| formula | symmetry | theory | result |
|---|---|---|---|
| intermetallic Ba3AgGa | C2/m, #12 | r²SCAN | magnetisation 0.015 T; spin polarisation at Fermi level 5 % |
| cerium gold antimonide (Ce3Au3Sb4) | I-43d, #220 | r2SCAN+rVV10 | magnetisation 0.045 T |
| Cs3U2NpSe9 | P-3m1 | r2SCAN+rVV10 | magnetisation 0.098 T; spin polarisation at Fermi level 44 % |
| cobalt manganese chromium oxide (Co3Mn2Cr3O16) | Cm, #8 | r2SCAN+U | magnetisation 0.73 T |